Simulation summary

We ran rev-vdW-DF2//r2SCAN+rVV10 on the etch step (*O)3Si(OSi(CH3)3) + HF(g) + NH3(g) → (*O)3SiF + NH3(g) + Si(CH3)3(OH)(g) (HF replacing OSi(CH3)3, with NH3 as the proton's relay) on trimethylsilylated amorphous SiO2 (2.1 OSi(CH3)3 nm⁻², 2.1 OH nm⁻²) (Si center with Si-O distances of 1.59, 1.61, 1.65 and 1.65 Å before reaction, 1.59 Å bond cleaved, 1.45 nm² simulation cell) (remark: r2SCAN+rVV10 missed its lab check on barriers; one patch of a glass that a learned potential made; one site of one small amorphous model; the saddle covers only part of the step) and found that its ΔE‡ from an intermediate is 1.13 eV, its relative TS energy (separated reactants = 0) is -0.59 eV, its activation energy Ea of the reverse reaction from an intermediate is 0.67 eV and its max(E_later − E_earlier) over all pairs of states on the reaction pathway, desorption included is 1.78 eV.
When the reaction In(CH3)3(g) → In(CH3)2* + CH3* (dissociative adsorption) at the two atoms of one dimer (bare Si and bare Si) on otherwise H-terminated Si(001)-(2×1) (simulation box cross-sectional area: 2.36 nm2) is calculated with r2SCAN+rVV10 (remark: this method missed its lab check on barriers; no saddle was found; the barrier from the intact adsorbed state is unknown), the energy barrier from the path's initial state is 0.00 eV.
When the etch step (*Si)GeCl3 → *SiCl + GeCl2(g) (GeCl2 leaving; once the site has reacted with 2 Cl2) on Si0.5Ge0.5(100) (2×1) reconstruction with one Cl on each atom of the dimers (initial first coordination shell of one Ge: Cl at 2.17, 2.17, 2.17 Å and Si at 2.52 Å, in-plane cell area 1.22 nm²) is calculated with HSE06-D3(BJ)//r2SCAN+rVV10 (remark: r2SCAN+rVV10 missed its lab check on barriers; includes the strain of a crowded layer; one random arrangement of the alloy), the barrier height is 0.36 eV.
When the reaction O-InMe2* + OH → O-InMe(OH)* + Me (ligand's substitution by a radical; following O-H* + InMe3 → O-InMe2* + CH4; the grafted In is bonded to one O and one OH of the surface) on bixbyite-structure In2O3(111) surface hydroxylated with 3.4 bridge-bonded OH per nm² (slab model with a 1.78 nm² lateral cell) is calculated with rev-vdW-DF2//r2SCAN+rVV10 (remark: not checked against measurements; a barrierless path may exist; a lower path may exist; the surface has already gained unpaired spins), the ΔE‡ (from the adsorbed state) is 0.06 eV.
We ran HSE06-D3(BJ)//r2SCAN+rVV10 on the reaction CH3* + H* → CH4(g) (recombinative desorption) at two top atoms that face each other across a trough (Ga-CH3 and P-H) on otherwise bare GaP(110) surface (simulation box cross-sectional area: 1.25 nm2) (remark: r2SCAN+rVV10 missed its lab check on barriers) and found that its activation energy Ea is 1.33 eV and its ΔE‡_rev (adsorbed products → TS) is 1.78 eV.
When the etch step SF6(g) → F (on 1 W) + SF5 (on 1 O) (SF6 breaking its S-F bond) on bare (001) surface of monoclinic WO3 (periodic surface cell, 1.08 nm² in area) is calculated with RPBE//r2SCAN+rVV10 (remark: not checked against measurements; a lower path may exist), the barrier height measured from the adsorbed state is 2.83 eV, the transition-state energy vs. reactants at infinite separation is 3.17 eV, the backward reaction barrier is 2.22 eV and the maximum energy climb along the reaction path, from any state to a later one is 3.17 eV.
We ran HSE06-D3(BJ)//r2SCAN+rVV10 with a CCSD(T) cluster correction on the reaction GeH2* → Ge* + H2(g) (elimination from an adsorbed fragment; the group's H leaves with one of its own H atoms) bridging the two atoms of one dimer (Ge and Ge) on otherwise H-terminated Ge(001)-(2×1) (slab model with a 2.56 nm² lateral cell) (remark: not checked against measurements; the surface rearranged as it relaxed) and found that its forward activation energy is 1.24 eV and its ΔE‡_rev (adsorbed products) is 0.70 eV.
We ran r2SCAN+rVV10 on the etch step (*C)2(*CF)CF + F(g) → (*C)(*CF)CF2 + *C• (F• breaking the C-C back bond) on diamond(100)(2×1) with each dimer atom capped by one F (periodic surface cell, 1.01 nm² in area) (remark: this method missed its lab check on barriers; semilocal DFT tends to lower or remove radicals' barriers) and found that its barrier height measured from the adsorbed state is 2.67 eV, its transition-state energy vs. reactants at infinite separation is 2.58 eV and its backward reaction barrier is 1.09 eV.
We ran ωB97M-V//r2SCAN+rVV10 on the ligand transfer O* + SOBr2 → O-SOBr* + Br*, which hands Br to a top Zn atom (originally bonded to 3 O) on clean (10-10)-oriented slab of wurtzite ZnO (periodic surface cell, 1.34 nm² in area) (remark: not checked against measurements; a higher saddle may lie on the way; a lower path may exist; other bonds change too; the saddle covers only a later part of the step) and found that its energy barrier from the start of the reaction path is 0.07 eV and its transition-state energy vs. reactants at infinite separation is -3.33 eV.
When the etch step CHF3(g) → CHF2 (on 3 Re) + F (on 1 Re) (CHF3 breaking its C-F bond) on bare Re(0001) (1.05 nm² cell) is calculated with rev-vdW-DF2//r2SCAN+rVV10 (remark: not checked against measurements; a lower path may exist), the barrier height measured from the adsorbed state is 1.40 eV, the transition-state energy vs. reactants at infinite separation is 1.25 eV, the backward reaction barrier is 1.70 eV and the maximum energy climb along the reaction path, from any state to a later one is 1.40 eV.
When the reaction AsH2C(CH3)3(g) → AsHC(CH3)3* + H* (dissociative adsorption) at the two atoms of one dimer (bare As and bare As) on bare c(4×4)β-reconstructed GaAs(001) surface (central dimer of the block, 1.28 nm² surface cell) is calculated with rev-vdW-DF2//r2SCAN+rVV10 (remark: r2SCAN+rVV10 missed its lab check on barriers), the ΔE‡ (from the adsorbed state) is 1.58 eV, the saddle-point energy relative to the separated reactants is 1.12 eV and the overall barrier height, largest energy difference between any state and a later, higher one is 1.58 eV.
When the reaction O-H* + GaMe3 → O-GaMe2* + CH4 (first ligand exchange) on hydroxylated m-HfO2 ((-111)) with surface densities of 2.3 terminal OH, 2.3 bridging OH and 2.3 H2O per nm² (slab model with a 1.31 nm² lateral cell) is calculated with ωB97M-V//r2SCAN+rVV10 (remark: r2SCAN+rVV10 missed its lab check on barriers; other bonds change too), the ΔE‡ (from the adsorbed state) is 0.85 eV and the max(Ej − Ei) over all states i and later states j of the reaction path, including the desorbed state is 0.85 eV.
When the reaction PH2C(CH3)3(g) → PHC(CH3)3* + H* (dissociative adsorption; PHC(CH3)3 goes to the In atom and H to the P atom) at two bonded surface atoms (bare In and bare P) on bare InP(111)A-(2×2) (slab model with a 1.80 nm² lateral cell) is calculated with ωB97M-V//r2SCAN+rVV10 (remark: r2SCAN+rVV10 missed its lab check on barriers), the ΔE‡ (from the adsorbed state) is 1.44 eV, the saddle-point energy relative to the separated reactants is 0.60 eV and the backward reaction barrier is 1.34 eV.
When the ligand transfer F* + SiCl3(CH3) → Cl* + SiFCl2(CH3), which hands Cl to a top Hf atom (originally bonded to 6 F) on amorphous HfF4 (1.39 nm² cell) is calculated with HSE06-D3(BJ)//r2SCAN+rVV10 (remark: r2SCAN+rVV10 missed its lab check on barriers; one site of one small amorphous model), the barrier height measured from the adsorbed state is 0.61 eV, the transition-state energy vs. reactants at infinite separation is -0.02 eV, the barrier for the reverse step, starting from the adsorbed products is 0.85 eV and the largest cumulative energy rise from any state to a later one on the reaction and desorption pathway is 0.61 eV.
We ran r2SCAN on r2SCAN+rVV10 geometries on the reaction Si-O + NH3 → Si-NH2 + H-O of one molecule with one Si-O bond in amorphous Hf2Si2O5N2 network (single Si–O bond (1.59 Å) selected for a low-lying transition state, with the Si under attack coordinated by 3 O + 1 N and the leaving O coordinated by 1 Si + 1 Hf, angle to the bond 132°) (remark: barely checked against measurements; a learned potential made the glass; other bonds change too; probably about 0.2 eV too low, to judge by coupled cluster on molecules; the search is unsure in glasses with a metal; the highest of 3 saddles; includes the molecule's move from another atom, where it may react more easily) and found that its activation energy relative to the molecule's lowest-energy state next to the bond is 1.93 eV.
We ran r2SCAN on r2SCAN+rVV10 geometries on the reaction Zn-O + NH3 → Zn-NH2 + H-O of one molecule with one Zn-O bond in amorphous InGaZnO4 network (at one 1.95 Å bond picked for a low transition state and for a low product, with the attacked Zn bonded to 4 O, and the leaving O to 2 Zn, 1 Ga and 1 In at angles of 90°, 104° and 157° to the bond) (remark: barely checked against measurements; a learned potential made the glass; other bonds change too; probably about 0.2 eV too low, to judge by coupled cluster on molecules; the search is unsure in glasses with a metal; includes the molecule's move from another atom, where it may react more easily; the attacked bond doesn't fully break; a higher saddle may lie on the way) and found that its activation energy relative to the molecule's lowest-energy state next to the bond is 0.85 eV.
We ran HSE06-D3(BJ)//r2SCAN+rVV10 on the ligand transfer F* + TiCl4 → Cl* + TiFCl3, which hands Cl to a top Zr atom (originally bonded to 5 F and 3 O; already with 2 Cl in place of as many F) on fluorinated monoclinic ZrO2(-111), with 18.0 F per nm² (1.33 nm² cell) (remark: r2SCAN+rVV10 missed its lab check on barriers; a ligand has nearly transferred in the adsorbed state; a lower path may exist; other bonds change too; the products lie above the transition state; the saddle covers only part of the step; the starting surface has a lower form; the surface is metastable, as it has a lower form) and found that its barrier height measured from the adsorbed state is 0.23 eV.
We ran r2SCAN+rVV10 on the ligand transfer F* + TiCl4 → Cl* + TiFCl3, which hands Cl to a top Al atom (originally bonded to 3 O and 3 F; already with 2 Cl in place of as many F) on fluorinated α-Al2O3(0001) with 15.3 F/nm² (periodic surface cell, 1.37 nm² in area) (remark: this method missed its lab check on barriers; a higher saddle may lie on the way; a lower path may exist; a surface atom is also pulled from its site; the saddle may be that of another motion) and found that its barrier height measured from the adsorbed state is 2.03 eV, its transition-state energy vs. reactants at infinite separation is 1.67 eV and its reverse reaction barrier with an intermediate as the initial state is 0.76 eV.
When the ligand transfer F* + AlCl2(CH3) → Cl* + AlFCl(CH3), which hands Cl to a top Sc atom (originally bonded to 5 F) on ScF3(100) (5-fold-coordinated site) (periodic surface cell, 1.62 nm² in area) is calculated with HSE06-D3(BJ)//r2SCAN+rVV10 (remark: r2SCAN+rVV10 missed its lab check on barriers; no saddle was found), the barrier height measured from the adsorbed state is 2.70 eV.
When the reaction O-H* + Ti(NMe2)4 → O-Ti(NMe2)3* + HNMe2 (first ligand exchange) on OH-terminated β-Ga2O3(010) with 5.8 terminal OH/nm² plus 5.8 bridging OH/nm² (slab model with a 1.37 nm² lateral cell) is calculated with rev-vdW-DF2//r2SCAN+rVV10 (remark: r2SCAN+rVV10 missed its lab check on barriers; a lower path may exist), the ΔE‡ (from the adsorbed state) is 0.07 eV, the saddle-point energy relative to the separated reactants is -0.86 eV, the ΔE‡_rev (adsorbed products) is 0.71 eV and the max(Ej − Ei) over all states i and later states j of the reaction path, including the desorbed state is 0.39 eV.
We ran HSE06-D3(BJ)//r2SCAN+rVV10 on the etch step *Ta + *OH + HBr(g) → *Ta-Br + H2O(g) (HBr turning OH into H2O) on a-Ta2O5 with 4.7 surface OH sites per nm² (r(Ta–O) 1.86, 1.90, 1.93, 1.97, 2.16 and 2.17 Å in the initial state, 1.27 nm² cell) (remark: not checked against measurements; a barrierless path may exist; a higher saddle may lie on the way; one patch of a glass that a learned potential made; the saddle covers only a later part of the step; the surface is metastable, as it has a lower form) and found that its activation energy Ea referenced to the path's starting point is 0.43 eV and its relative TS energy (separated reactants = 0) is -0.47 eV.
We ran HSE06-D3(BJ)//r2SCAN+rVV10 on the reaction H2S → SH* + H* (dissociative adsorption) on unpassivated InAs(110) surface (slab model with a 1.57 nm² lateral cell) (remark: r2SCAN+rVV10 missed its lab check on barriers) and found that its ΔE‡ (from the adsorbed state) is 0.99 eV, its saddle-point energy relative to the separated reactants is 0.11 eV and its ΔE‡_rev (referenced to an intermediate) is 0.23 eV.
We ran RPBE//r2SCAN+rVV10 on the reaction N-Ta(NH2)(NMe2)3* + NH3 → N-Ta(NH2)2(NMe2)2* + HNMe2 (co-reactant's ligand exchange; following N-H* + Ta(NMe2)5 → N-Ta(NMe2)4* + HNMe2 and then N-Ta(NMe2)4* + NH3 → N-Ta(NH2)(NMe2)3* + HNMe2; the grafted Ta is bonded to one NH of the surface) on β-Si3N4(0001) with 6.0 NH2 and 6.0 NH per nm² (1.50 nm² cell) (remark: r2SCAN+rVV10 missed its lab check on barriers) and found that its intrinsic activation energy (adsorbed state to transition state) is 1.00 eV, its relative energy of the TS (separated reactants = 0) is 1.18 eV, its ΔE‡_rev (adsorbed products → TS) is 0.32 eV and its overall barrier Eb (biggest climb from any state to a downstream state, up to and including desorption) is 1.18 eV.
We ran rev-vdW-DF2 on r2SCAN+rVV10 geometries on the reaction Sn-O + H2O → Sn-OH + H-O of one molecule with one Sn-O bond in amorphous ZnSnO3 network (one scissile bond of 2.02 Å picked for a low-energy TS, attacked Sn centre bearing 5 O, departing O bearing 1 Zn and 2 Sn at 117° and 141° to the scissile bond) (remark: barely checked against measurements; a learned potential made the glass; other bonds change too; probably about 0.2 eV too low, to judge by coupled cluster on molecules; the search is unsure in glasses with a metal; includes the molecule's move from another atom, where it may react more easily) and found that its activation energy relative to the molecule's lowest-energy state next to the bond is 0.46 eV.
We ran rev-vdW-DF2//r2SCAN+rVV10 on the reaction SiH2(NEt2)2 → SiH2(NEt2)* + NEt2* (dissociative adsorption) on unpassivated TiN(100) surface (slab model with a 1.16 nm² lateral cell) (remark: r2SCAN+rVV10 missed its lab check on barriers; crowded by its periodic images; its electronic state is in doubt) and found that its ΔE‡ (from the adsorbed state) is 1.47 eV, its saddle-point energy relative to the separated reactants is -0.85 eV, its backward reaction barrier is 0.32 eV and its overall barrier height, largest energy difference between any state and a later, higher one is 1.47 eV.
We ran r2SCAN+rVV10 on the etch step (*Sb)2(*SbH)GaCl → the surface without it + GaCl(g) (GaCl leaving; once the site has reacted with 1 HCl) on clean GaSb(110) slab (periodic surface cell, 1.58 nm² in area) (remark: not checked against measurements; it's only for a move to another site; the saddle may be that of another motion) and found that its barrier height is 1.95 eV, its barrier for the reverse step, starting from the adsorbed products is 0.88 eV and its largest cumulative energy rise from any state to a later one on the reaction and desorption pathway is 2.18 eV.
When the reaction Si-H + H2S → Si-SH + H2 of one molecule with one Si-H bond in a-Si:H with 10 at.% H (H12Si108 model) (d(Si–H) = 1.5 Å, site selected for a low-lying TS, Si attacked (1 H + 3 Si), H leaving (bonded to 1 Si)) is calculated with r2SCAN on r2SCAN+rVV10 geometries (remark: barely checked against measurements; a learned potential made the glass; other bonds change too; probably about 0.2 eV too low, to judge by coupled cluster on molecules; the highest of 3 saddles; includes the molecule's move from another atom, where it may react more easily; a higher saddle may lie on the way; the gap nearly closes, so one determinant may be unreliable), the activation energy relative to the molecule's lowest-energy state next to the bond is 1.19 eV.
When the reaction N2H4(g) → N2H3* + H* (dissociative adsorption; N2H3 goes to the In atom and H to the N atom) at two top atoms that face each other across a trough (bare In and bare N) on clean InN(10-10) (1.61 nm² cell) is calculated with RPBE//r2SCAN+rVV10 (remark: r2SCAN+rVV10 missed its lab check on barriers), the ΔE‡ (from the adsorbed state) is 0.14 eV, the saddle-point energy relative to the separated reactants is -0.89 eV and the backward reaction barrier is 0.66 eV.
We ran r2SCAN+rVV10 on the ligand transfer F* + TiCl4 → Cl* + TiFCl3, which hands Cl to a top Ga atom (originally bonded to 5 F) on amorphous GaF3 (1.39 nm² cell) (remark: this method missed its lab check on barriers; a higher saddle may lie on the way; a ligand has nearly transferred in the adsorbed state; a lower path may exist; one site of one small amorphous model; the barrier may be largely the molecule's release from another site; the saddle may be that of another motion) and found that its barrier height measured from the adsorbed state is 0.29 eV.
We ran r2SCAN+rVV10 on the reaction SiH2Cl2(g) → SiH2Cl* + Cl* (dissociative adsorption) at the two atoms of one dimer (bare Si and bare Si) on otherwise H-terminated 3C-SiC(001)-(2×1) surface (slab model with a 1.52 nm² lateral cell) (remark: this method missed its lab check on barriers; no saddle was found; the barrier from the intact adsorbed state is unknown) and found that its energy barrier measured from the start of the path is 0.00 eV.